First-principles data

According to N12, La2Se3S in Imm2 has an E$_{form}$ of -1.64 eV/atom.

According to r2SCAN, a neutral Zr antisite on the Mn site in sodium manganese zirconium selenide (Na$_{2}$MnZrSe$_{4}$) in P2/m, No. 10 (32-atom simulation cell, with respect to the elemental phases) (remark: not the ground state) has an energy of formation of -1.42 eV.

According to r2SCAN, Y$_{2}$BiSbO$_{8}$ in Cmmm, No. 65 has an E$_{form}$ of -2.34 eV/atom.

According to PBEsol, As on the Mg site in layered hexagonal MgMoN$_{2}$ (1-in-8 replacement) has a substitution energy of 6.04 eV.

According to SevenNet-l3i5 (machine-learned potential), Ti$_{5}$In$_{4}$Al intermetallic in P4/mmm, No. 123 has a C44 of 44.59 GPa, a ν (Hill average) of 0.362, a longitudinal sound velocity v$_{l}$ (polycrystalline) of 4.745 km s⁻¹, a polycrystalline shear wave velocity of 2.207 km s⁻¹ and a Debye temperature (elastic) of 280.2 K.

According to SOGGA11, a neutral Ba vacancy in BaIr in R-3m (28-atom cell, Ba-rich) (remark: doubtful: it includes the strain energy of another functional's geometry) has an energy of formation of 2.28 eV.

According to MVS, MnAl$_{3}$ intermetallic in P4$_{2}$/mnm, No. 136 has a maximum spin magnetic moment on a single atom of 1.270 Bohr magnetons.

According to r2SCAN, Cu5Sn in F-43m has a lattice parameter a of 6.847 Å.

At the r2SCAN level, a (11$\bar{2}$0) slab of Pd$_{2}$NiAu intermetallic in R$\bar{3}$m, No. 166 (film thickness 8.3 Å) shows a specific surface energy of 1.63 J/m^2.

According to LDA, rutile vanadium dioxide has a net magnetic moment μ of 0.31 μ_B/atom.

According to r2SCAN, Pt on the Fe site in lithium lanthanum iron oxide (LiLa$_{2}$FeO$_{6}$) in R$\bar{3}$, No. 148 (1-in-4 replacement) (remark: not the ground state) has a M$_{tot}$ per cell of 10 Bohr magnetons and a maximum spin magnetic moment on a single atom of 2.454 Bohr magnetons.

According to HSE06, a (100) slab of RuAl$_{8}$ intermetallic (approximately 13 Å thick, {110} in cubic notation, with gallium replacing the outermost aluminum) has a work function Φ of 4.13 eV.

According to LDA, a neutral Cr antisite on the Ni site in nickel chromium telluride (NiCr$_{2}$Te$_{4}$) in I4$_{1}$/amd, No. 141 (28-atom simulation cell, with respect to the elemental phases) (remark: doubtful: it includes the strain energy of another functional's geometry) has an energy of formation of 0.68 eV.

According to r2SCAN, a neutral vacant Si site (next to 3 Rh, 1 Si and 5 Y) in yttrium rhodium silicide (Y$_{2}$RhSi$_{2}$) in C2/m, No. 12 (30-atom simulation cell, with respect to the elemental phases) has an energy of formation of 2.44 eV.

According to sX-LDA, α′-Ag$_{3}$In has a calculated VBM–CBM gap of 0.00 eV.

According to PET-OMat-S (machine-learned potential), Sr$_{3}$Au$_{6}$Zn$_{3}$Al$_{2}$Ga in F222, No. 22 has a bulk elastic modulus of 63 GPa.